Simulation summary

HISS run on interstitial H near the interface of amorphous SiO2 on β-Ga2O3(010), 3.4 Å into the amorphous SiO2 from interface 1, bonded to 1 O at charge +1, bonded to 1 Si at charge -1 (remark: one site in one model; shallow levels aren't counted; its depth differs with its charge) finished: stable defect charge with Fermi energy at the valence band top of β-Ga2O3 = 1 e, most stable charge state q with Fermi level at the conduction-band minimum of β-Ga2O3 = -1 e
PBEsol run on cubic GaN (gallium nitride) in F-43m, sheared along [1-10] on (111), cell otherwise free to relax (remark: not checked against measurements) finished: engineering shear strain at peak shear stress = 35 %